- Sn3Ge3N8 (R-3m), neutral interstitial Li atom (Li_i), 28 atoms per supercell, pure elements as reference: PBEsol defect formation energy 0.85 eV